Si: silicon with 3 Si added, in charge state +2, structure d22a92; r2SCAN; relative energy (starting structure = 0) -0.22 eV